Calculated properties

## Ni5Ir [Amm2], (0 1 0) surface, film 7.6 angstroms in thickness
PET-OMat-S (machine-learned potential) results
γ_surf: 2.35 J/m^2

## Al2GaIn3P6 [Pm]
LDA results
calculated largest Eg near the Fermi energy: 1.216 eV
calculated electronic gap between occupied and empty levels: 1.216 eV

## Sn2VTa5 [P-4m2], Mn at the vanadium position (Mn_V), 1 out of 4
r²SCAN results
a-axis lattice constant: 5.264 angstrom
c-axis lattice parameter: 5.217 angstrom
average distance from the dopant site to its 14 nearest neighbors: 3.071 angstrom
per-atom volume change ΔV/V0: 0.225 %

## PdPtMo [Imm2], (0 1 0) surface, film 9.8 angstroms in thickness
GGA-PBEsol results
calculated band gap: 0.00 eV

## BaHAt [P4/nmm]
PET-MAD-S 1.6 (machine-learned potential) results
arithmetic mean of the Voigt and Reuss shear moduli: 12.23 GPa
Young's modulus (Voigt–Reuss–Hill average): 30.45 GPa
elastic tensor component C11: 40.90 GPa
elastic tensor component C12: 12.86 GPa
elastic tensor component C13: 14.68 GPa
elastic tensor component C33: 21.13 GPa

## La3GeSe2 [C2/m]
v2-sregTM results
density of states N(E) averaged over approximately EF ± 0.4 eV: 0.365 states/eV per atom

## AlB2-type ZrB2 [P6/mmm], Al at the Zr position (AlZr), 1 out of 8
r²SCAN results
density of states N(E) averaged over approximately EF ± 0.4 eV: 0.098 states/eV per atom

## InTi3N [C2/m], Pb at the In position (PbIn), 1 out of 6
LDA results
density of states N(E) averaged over approximately EF ± 0.4 eV: 0.709 states/eV per atom

## In3Pt2RhMg3 [P31m], neutral In-on-Pt antisite defect (InPt), simulation box of 54 atoms
SCAN+rVV10 results
density of states N(E) averaged over approximately EF ± 0.4 eV: 0.383 states/eV per atom

## AlMo4GeC2 [P-6m2]
r2SCAN-L results
density of states N(E) averaged over approximately EF ± 0.4 eV: 0.612 states/eV per atom

## TaZrC2 [P3m1]
GGA-PBEsol results
density of states N(E) averaged over approximately EF ± 0.4 eV: 0.267 states/eV per atom

## rutile SnO2 [P42/mnm], Ir substituting for Sn, 1 in 8
BEEF-vdW results
total magnetization of the cell: 1 μ_B
maximum spin magnetic moment on a single atom: 0.644 μ_B

## PdCs2H2 [I4/mmm]
N12 results
calculated band gap: 1.36 eV

## BiMgRb [P4/nmm], (1 0 0) surface, film 4.9 angstroms in thickness
HISS results
VBM depth below vacuum: 3.20 eV

## Sn2Ni3 [R-3m], (10-11) surface, film 17.6 angstroms in thickness
HSE results
workfunction: 4.46 eV

## AmOCl [P4/nmm], (1 0 0) surface, film 7.9 angstroms in thickness
GGA-PBEsol results
maximum spin magnetic moment on a single atom: 5.337 μ_B

## Mg₃BN₃ [P4/mmm], Zn on the B site, 1 in 8
r2SCAN+rVV10 results
calculated largest Eg near the Fermi energy: 1.003 eV
calculated electronic gap between occupied and empty levels: 0.000 eV

## ordered Sn0.5Si0.375Ge0.125 [P3m1]
HSE results
remark: doubtful: it includes the strain energy of another functional's geometry
formation energy referenced to the P63/mmc phases of SnGe and SnSi: 3.283 meV per atom

## Pt2Pd2Ni5 [C2/m]
r²SCAN results
a-axis lattice constant: 11.02 angstrom
b: 3.756 angstrom
c-axis lattice parameter: 5.847 angstrom
density: 12.98 g cm⁻³
mean NN distance: 2.518 angstrom
conventional unit-cell parameter β: 108.5 degrees

## V5Cs2O13 [I4mm]
r²SCAN results
maximum spin magnetic moment on a single atom: 0.603 μ_B

## ScYNa2Se4 [P2/m], neutral vacant Y site (VY), simulation box of 32 atoms
GGA-PBEsol results
remark: doubtful: the moment doesn't fit the electron count, so bands are partly filled on this k-mesh
total magnetization of the cell: 1.921 μ_B
maximum spin magnetic moment on a single atom: 0.125 μ_B

## Cr2Ta2O11 [R-3m], two-dimensional (2D) nanosheet, thickness 1 layer
r2SCAN+rVV10 results
VBM depth below vacuum: 8.71 eV

## AlMg3Ba2Ge4 [P-4m2]
PBEsol+D3(BJ) results
density of states N(E) averaged over approximately EF ± 0.4 eV: 0.203 states/eV per atom

## In3Te4 [R-3m], B at the Te position (BTe) (3-fold site), 1 out of 16
r2SCAN+D3(BJ) results
ΔE_sub: 3.60 eV